* orthorhombic Mo₂CoB₂ in Immm, r2SCAN structure, axes a < b < c: r2SCAN + Boltzmann transport with a constant mean free path (remark: this method missed its lab check) ordinary weak-field Hall coefficient at 295 K (negative if electron-like) (field along a) 0.517 ×10⁻¹⁰ m³/C, ordinary weak-field Hall coefficient at 295 K (negative if electron-like) (field along b) -0.426 ×10⁻¹⁰ m³/C, ordinary weak-field Hall coefficient at 295 K (negative if electron-like) (field along c) 1.92 ×10⁻¹⁰ m³/C, ordinary weak-field Hall coefficient at 295 K (negative if electron-like) (averaged over directions) 0.669 ×10⁻¹⁰ m³/C
* WSi₂, step running along the [001] direction on the (110) facet, C11b structure, unreconstructed, one layer high, from the vicinal (530) surface with terraces 9.1 Å wide: RPBE on rescaled PBEsol geometries (remark: the same calculation in r2SCAN+rVV10 missed its lab check) step formation energy per period 864 meV, step formation energy per length 109.5 meV/Å